Computed values

When FePd3Cu3Al (space group P-4m2) (+2.4% biaxial strain in the (001) plane) is calculated with EAM (force field), the energy relative to the unstrained cell is 3.409 meV/atom and the mean in-plane stress, positive in tension is 1.498 GPa.
We ran PET-OMat-S (machine-learned potential) on CaZrSi₂ (space group Amm2) (biaxially strained by +1% in the (001) plane) and found that its energy relative to the unstrained cell is 2.505 meV/atom and its mean in-plane stress, positive in tension is 1.960 GPa.
When GeSSe (space group Cc) (-3% uniaxial strain along [001], other dimensions held) is calculated with PET-OMAD-S (machine-learned potential), the energy relative to the unstrained cell is 3.940 meV/atom and the uniaxial stress, positive in tension is -1.736 GPa.
When Hf₂TaNbC₄ (space group C2/m) (biaxially strained by -1.5% in the (001) plane) is calculated with MACE-MPA-0 (machine-learned potential), the energy relative to the unstrained cell is 12.10 meV/atom and the mean in-plane stress, positive in tension is -11.19 GPa.
We ran DFT-PBE on Nb₅O₁₂ (space group C2) (biaxially strained by +1.6% in the (100) plane) and found that its energy relative to the unstrained cell is 2.722 meV/atom and its mean in-plane stress, positive in tension is 1.542 GPa.
When beta-germanium(IV) bromide (biaxially strained by +4.5% in the (001) plane) is calculated with r²SCAN+D3(BJ), the energy relative to the unstrained cell is 4.597 meV/atom and the mean in-plane stress, positive in tension is 0.457 GPa.
We ran DFT-PBE on antifluorite Li2Se (space group Fm-3m) (+1% biaxial strain in the (110) plane) and found that its energy relative to the unstrained cell is 0.729 meV/atom and its mean in-plane stress, positive in tension is 0.751 GPa.
We ran AM05 on TaSbO5 (space group P2/m) (+2.4% biaxial strain in the (001) plane, other dimensions held) (remark: doubtful: it includes the strain energy of another functional's geometry) and found that its energy relative to the unstrained cell is 37.63 meV/atom.
We ran PET-OMat-S (machine-learned potential) on Au₂PbP₂ (space group Cmcm) (biaxially strained by -0.75% in the (010) plane) and found that its energy relative to the unstrained cell is 1.169 meV/atom and its mean in-plane stress, positive in tension is -1.144 GPa.
When ordered W₀.₇₅Mo₀.₂₅O₃ (space group P4) (biaxially strained by -1.5% in the (001) plane) is calculated with DFT-PBE, the energy relative to the unstrained cell is 2.499 meV/atom and the mean in-plane stress, positive in tension is -2.001 GPa.
When RbAgO (space group I4/mmm) (-0.5% biaxial strain in the (100) plane) is calculated with DFT-PBEsol, the energy relative to the unstrained cell is 0.249 meV/atom and the mean in-plane stress, positive in tension is -0.263 GPa.
We ran DFT (LDA) on m-zirconium oxide (uniaxially strained by -2% along [001]) and found that its energy relative to the unstrained cell is 2.497 meV/atom and its uniaxial stress, positive in tension is -3.068 GPa.
When stannite Cu₂HgSnSe₄ (space group I-42m) ([001], [110] shear strain component = +2.25%) is calculated with DFT-r2SCAN, the energy relative to the unstrained cell is 1.142 meV/atom and the shear stress is 0.666 GPa.
We ran DFT (LDA) on 1T-SnSe2 (space group P-3m1) (+1.5% uniaxial strain along [1-100], other dimensions held) and found that its energy relative to the unstrained cell is 1.949 meV/atom and its uniaxial stress, positive in tension is 1.657 GPa.
When ordered GaTe₀.₅Se₀.₅ (space group R3m) (biaxially strained by -1.5% in the (0001) plane, cell otherwise fixed) is calculated with MACE-MPA-0+D3(BJ) (machine-learned potential), the energy relative to the unstrained cell is 3.678 meV/atom and the mean in-plane stress, positive in tension is -1.506 GPa.
When ordered Mg₀.₂₅Zn₀.₇₅O (space group Pmm2) (+1.6% [100] uniaxial strain, lateral dimensions fixed) is calculated with DFT-PBE, the energy relative to the unstrained cell is 1.832 meV/atom and the uniaxial stress, positive in tension is 3.177 GPa.